DFT results

Crystal; Case; Theory; Result
TS of the ligand exchange ZrH2F2(g) + SiH4(g) → ZrH3F(g) + SiH3F(g); on the singlet surface; ωB97X-D3(BJ); "d(Zr–F) of the breaking bond 2.19 angstrom; Mayer bond order of the scissile zirconium–fluorine bond 0.34; d(Si–H) of the breaking bond 1.68 angstrom; Mayer bond order of the scissile silicon–hydrogen bond 0.53; bond-forming Zr···H distance 1.98 angstrom; Mayer bond order of the developing zirconium–hydrogen bond 0.41"
the gas-phase ligand exchange ZrF4 + Al(N(CH3)2)3 → Zr(N(CH3)2)F3 + Al(N(CH3)2)2F; -; ωB97X-D3(BJ); "R_Zr–F (reacting bond in reactant 1) 1.90 angstrom; BO_Mayer(Zr–F) of the reacting bond in reactant 1 0.92; Hirshfeld charge q_Zr in reactant 1 1.06 e; length of the aluminum–nitrogen bond that reacts in the second reactant 1.78 angstrom; Mayer's bond order for the reacting aluminum-nitrogen bond in the second-listed reactant 1.11; Hirshfeld charge of the aluminum atom in the second reactant 0.58 e"